{"compound": "β-Ga₂O₃", "space_group": "C2/m, monoclinic", "system": "interstitial P atom (Pᵢ), charge +5, no free-carrier scattering, 1e20 defects/cm³, averaged over directions", "method": "r²SCAN + T-matrix and Boltzmann transport", "remark": "this method missed its lab check on dopants that give free carriers; the defect's scattering is probably a little low; probably a little high, from the phonon mesh; rough, as a distortion around the defect is nearly unstable", "reduction of the lattice thermal conductivity at 300 K [%]": 55, "added thermal resistivity at 300 K [m K/kW]": 65}
{"compound": "beta-Si₃N₄", "space_group": "P6₃/m, hexagonal", "system": "interstitial P atom (Pᵢ), charge +2, 1 unpaired electron, no free-carrier scattering, 1e20 defects/cm³, averaged over directions", "method": "r²SCAN + T-matrix and Boltzmann transport", "remark": "this method missed its lab check on dopants that give free carriers; the defect's scattering is probably a little low; leaves out scattering by the defect's spin or reorientation; this method makes the pure crystal's conductivity far too high; a defect's relative effect may be much too large", "reduction of the lattice thermal conductivity at 300 K [%]": 50}
{"compound": "zincblende InAs", "system": "interstitial Zn atom (Znᵢ), charge +2, no free-carrier scattering, 1e20 defects/cm³", "method": "HSE06 (partly with r²SCAN force constants) + T-matrix and Boltzmann transport", "remark": "the same calculation in r2SCAN missed its lab check on dopants that give free carriers; the defect's scattering is probably a little low", "reduction of the lattice thermal conductivity at 300 K [%]": 40, "added thermal resistivity at 300 K [m K/kW]": 24}
{"compound": "wurtzite ZnO", "space_group": "P63mc", "system": "K on Zn's site, charge -1, no free-carrier scattering, 1e20 defects/cm³, averaged over directions", "method": "PBEsol (partly with r²SCAN force constants) + T-matrix and Boltzmann transport", "remark": "the same calculation in r2SCAN missed its lab check on dopants that give free carriers; the defect's scattering is probably a little low", "reduction of the lattice thermal conductivity at 300 K [%]": 36, "added thermal resistivity at 300 K [m K/kW]": 12}
{"compound": "zincblende GaAs", "system": "Zr on the Ga site (Zr_Ga), neutral, 1 unpaired electron, 1e20 defects/cm³", "method": "HSE06 (partly with r²SCAN force constants) + T-matrix and Boltzmann transport", "remark": "the same calculation in r2SCAN missed its lab check; leaves out scattering by the defect's spin or reorientation; from a small supercell, whose images affect the defect strongly", "reduction of the lattice thermal conductivity at 300 K [%]": 56, "added thermal resistivity at 300 K [m K/kW]": 27}
{"compound": "wurtzite AlN", "space_group": "P6₃mc, hexagonal", "system": "interstitial Cr atom (Crᵢ), charge +3, 3 unpaired electrons, no free-carrier scattering, 1e20 defects/cm³, averaged over directions", "method": "HSE06 (partly with r²SCAN force constants) + T-matrix and Boltzmann transport", "remark": "the same calculation in r2SCAN missed its lab check on dopants that give free carriers; the defect's scattering is probably a little low; leaves out scattering by the defect's spin or reorientation", "reduction of the lattice thermal conductivity at 300 K [%]": 59, "added thermal resistivity at 300 K [m K/kW]": 4.2}
{"compound": "zinc-blende GaSb", "space_group": "F-43m", "system": "Na on Ga's site, charge -2, Na relaxed off the site, like an interstitial beside a vacancy, no free-carrier scattering, 1e20 defects/cm³", "method": "r²SCAN + T-matrix and Boltzmann transport", "remark": "this method missed its lab check on dopants that give free carriers; the defect's scattering is probably a little low", "reduction of the lattice thermal conductivity at 300 K [%]": 68, "added thermal resistivity at 300 K [m K/kW]": 59}
{"compound": "BN", "space_group": "F4̄3m, cubic", "system": "H on the N site (H_N), neutral, H relaxed off the site, 1e20 defects/cm³", "method": "PBEsol (partly with r²SCAN force constants) + T-matrix and Boltzmann transport", "remark": "the same calculation in r2SCAN missed its lab check; from a small supercell, whose images affect the defect strongly; rough, as a distortion around the defect is nearly unstable", "reduction of the lattice thermal conductivity at 300 K [%]": 69, "added thermal resistivity at 300 K [m K/kW]": 2.5}
{"compound": "rutile GeO₂", "space_group": "P4₂/mnm, tetragonal", "system": "vacant O lattice site, neutral, 1e20 defects/cm³, averaged over directions", "method": "r²SCAN + T-matrix and Boltzmann transport", "remark": "this method missed its lab check; a lower structure may have been missed; this charge state may not be the stable one", "reduction of the lattice thermal conductivity at 300 K [%]": 31, "added thermal resistivity at 300 K [m K/kW]": 8.3}
{"compound": "rocksalt MgO", "system": "Re on the Mg site (Re_Mg), charge -1, no free-carrier scattering, 1e20 defects/cm³", "method": "PBEsol (partly with r²SCAN force constants) + T-matrix and Boltzmann transport", "remark": "the same calculation in r2SCAN missed its lab check on dopants that give free carriers; the defect's scattering is probably a little low", "reduction of the lattice thermal conductivity at 300 K [%]": 40, "added thermal resistivity at 300 K [m K/kW]": 12}
{"compound": "w-InN", "system": "Ta on the In site (Ta_In), charge +2, no free-carrier scattering, 1e20 defects/cm³, averaged over directions", "method": "PBEsol (partly with r²SCAN force constants) + T-matrix and Boltzmann transport", "remark": "the same calculation in r2SCAN missed its lab check on dopants that give free carriers; the defect's scattering is probably a little low; from a small supercell, whose images affect the defect strongly; the host's gap nearly or wholly closes in this functional", "reduction of the lattice thermal conductivity at 300 K [%]": 40, "added thermal resistivity at 300 K [m K/kW]": 5.9}
{"compound": "zincblende AlSb", "system": "H on the Sb site (H_Sb), neutral, H relaxed off the site, like an interstitial beside a vacancy, 1e20 defects/cm³", "method": "r²SCAN + T-matrix and Boltzmann transport", "remark": "this method missed its lab check; rough, as an atom is too loosely held to be harmonic", "reduction of the lattice thermal conductivity at 300 K [%]": 82, "added thermal resistivity at 300 K [m K/kW]": 73}
{"compound": "zincblende GaP", "system": "Ru on the Ga site (Ru_Ga), charge +1, no free-carrier scattering, 1e20 defects/cm³", "method": "HSE06 (partly with r²SCAN force constants) + T-matrix and Boltzmann transport", "remark": "the same calculation in r2SCAN missed its lab check on dopants that give free carriers; the defect's scattering is probably a little low; from a small supercell, whose images affect the defect strongly", "reduction of the lattice thermal conductivity at 300 K [%]": 26, "added thermal resistivity at 300 K [m K/kW]": 3.1}
{"compound": "diamond (C)", "system": "interstitial Fe atom (Feᵢ), charge +2, no free-carrier scattering, 1e20 defects/cm³", "method": "HSE06 (partly with r²SCAN force constants) + T-matrix and Boltzmann transport", "remark": "the same calculation in r2SCAN missed its lab check on dopants that give free carriers; from a small supercell, whose images affect the defect strongly", "reduction of the lattice thermal conductivity at 300 K [%]": 88, "added thermal resistivity at 300 K [m K/kW]": 2.7}
{"compound": "zincblende ZnSe", "space_group": "F4̄3m, cubic", "system": "As on the Se site (As_Se), charge -1, no free-carrier scattering, 1e20 defects/cm³", "method": "r²SCAN + T-matrix and Boltzmann transport", "remark": "this method missed its lab check on dopants that give free carriers; the defect's scattering is probably a little low; the change in the bonds probably reaches beyond the atoms calculated", "reduction of the lattice thermal conductivity at 300 K [%]": 5.5, "added thermal resistivity at 300 K [m K/kW]": 3.2}
{"compound": "3C-SiC", "system": "Ca on the C site (Ca_C), charge +2, Ca relaxed off the site, no free-carrier scattering, 1e20 defects/cm³", "method": "PBEsol (partly with r²SCAN force constants) + T-matrix and Boltzmann transport", "remark": "the same calculation in r2SCAN missed its lab check on dopants that give free carriers; the defect's scattering is probably a little low; may not be converged in the phonon mesh; from a small supercell, whose images affect the defect strongly", "reduction of the lattice thermal conductivity at 300 K [%]": 65, "added thermal resistivity at 300 K [m K/kW]": 3.9}